First-principles data

According to r²SCAN+rVV10, the ligand transfer F* + TiCl4 → Cl* + TiFCl3, which hands Cl to a top Al atom (originally bonded to 2 O and 2 F) on fluorinated α-Al2O3(0001), with 10.2 F per nm² (1.37 nm² cell) (remark: the starting site has a lower form) has a length of the new Cl-Al bond in the product of 2.06 Å.